Computed values

Within r2SCAN meta-GGA, gamma-O2Te is found to have a formation energy of -1.06 eV per atom. When O2Te (P41212) is measured, the formation enthalpy is -77.69 kcal/mol (298 K). Ga2Se5 (C2/m) was studied in rev-vdW-DF2, where its formation energy equals -0.38 eV per atom. Within r2SCAN meta-GGA, NbB2 (C2/m) is found to have a formation energy of -0.70 eV per atom. In the lab, NbB2 (P6/mmm) shows a formation enthalpy of -251 kJ/mol (298 K). Within r2SCAN meta-GGA, Bi9Ga8IrO36Sc6 (P2, monoclinic) is found to have a formation energy of -2.13 eV per atom.